Within HSE06, the (110) face of tetragonal CaAgF4 (I4_1/a, no. 88) (t_film = 8.1 Å) is found to have a VBM depth below vacuum of 8.4 eV.

The (11-20) surface of CsScCdCl6 (P312) (6.7 Å film) was studied in LDA, where its VBM depth below vacuum equals 7.5 eV.

The (11-20) face of rhombohedral Ga2Al2NP3 (R3m, no. 160) (t_film = 9.2 Å) was studied in PBEsol, where its VBM depth below vacuum equals 5.4 eV.

Within WC, a sheet of GaSe is found to have a VBM depth below vacuum of 5.6 eV.

A 2D form of rhombohedral CaI2 (R-3m, no. 166) (2L) was studied in HSEsol, where its VBM depth below vacuum equals 7.4 eV.

The (010) face of monoclinic RuSeTe (P2_1/c, no. 14) (t_film = 12.3 Å) was studied in MGGAC, where its VBM depth below vacuum equals 5.2 eV.

The (010) surface of NaSnF2Br (P21/m) (4.0 Å film) was studied in LDA, where its VBM depth below vacuum equals 6.2 eV.

The (010) face of monoclinic Yb2OS2 (P2_1/c, no. 14) (t_film = 10.0 Å) was studied in HSE06 (remark: 4f levels left out), where its VBM depth below vacuum equals 6.5 eV.

Within r2SCAN, the (11-20) surface of MgPbF6 (R-3) (13.3 Å film) is found to have a VBM depth below vacuum of 9.7 eV.

The (010) face of orthorhombic BeCd2SeTe2 (Imm2, no. 44) (t_film = 8.5 Å) was studied in r2SCAN+D3(BJ), where its VBM depth below vacuum equals 5.3 eV.

The (100) face of tetragonal CdHg2ZnS4 (I-42m, no. 121) (t_film = 8.6 Å) was studied in HISS+SOC, where its VBM depth below vacuum equals 7.3 eV.

Within LDA, the (110) face of elpasolite K2NaCrF6 (t_film = 11.7 Å) is found to have a VBM depth below vacuum of 4.5 eV.

Within HSE12s, the (110) face of monoclinic BaInTaO5 (C2/c, no. 15) (t_film = 11.0 Å) is found to have a VBM depth below vacuum of 6.5 eV.

The (010) face of monoclinic Cs2CaCd2S4 (C2/m, no. 12) (t_film = 8.4 Å) was studied in HSE06, where its VBM depth below vacuum equals 4.8 eV.

Within HSE06, the (110) face of tetragonal TaRuO4 (I4_1md, no. 109) (t_film = 7.2 Å) is found to have a VBM depth below vacuum of 7.1 eV.

Within HSE03, a 2D form of orthorhombic ZrGeSSe3 (Cmc2_1, no. 36) (2L) is found to have a VBM depth below vacuum of 5.4 eV.

The (100) face of tetragonal KNaLaNbO5 (P4/nmm, no. 129) (t_film = 5.8 Å) was studied in PBEsol, where its VBM depth below vacuum equals 5.1 eV.

The (100) surface of SrBe2N2 (I4/mcm) (5.6 Å film) was studied in TASK, where its VBM depth below vacuum equals 4.1 eV.

Within vdW-DF-C09, the (110) face of cubic LiCaCoH6 (F-43m, no. 216) (t_film = 9.4 Å) is found to have a VBM depth below vacuum of 4.6 eV.

A sheet of HgBr2 (P-3m1) (2 layers) was studied in r2SCAN+rVV10, where its VBM depth below vacuum equals 7.3 eV.

Within r2SCAN, the (11-20) face of trigonal CdZn3Se2Te2 (P3m1, no. 156) (t_film = 6.3 Å) is found to have a VBM depth below vacuum of 5.8 eV.

Within r2SCAN, the (010) face of orthorhombic KNaPdS2 (Cmc2_1, no. 36) (t_film = 22.0 Å) is found to have a VBM depth below vacuum of 3.7 eV.

Within r2SCAN+D3(BJ), a 2D form of orthorhombic BaSeS (Cmcm, no. 63) (3L) is found to have a VBM depth below vacuum of 4.8 eV.

A 2D form of trigonal HfSnPtS6 (P312, no. 149) (2L) was studied in optB88-vdW, where its VBM depth below vacuum equals 6.6 eV.